BEEF-vdW on rev-vdW-DF2 geometries predicts that an ordered monolayer of the aminosilane C8H21NSi (O-H* + R-SiMe2(NMe2) → O-SiMe2R* + HNMe2, R = butyl) on α-Al₂O₃(0001) hydroxylated to 15.3 bridge-bonded OH per nm² (remark: this kind of calculation missed its lab check) has a packing density with the lowest energy per molecule among 2.04, 2.56 and 3.41 of 2.04 molecules/nm².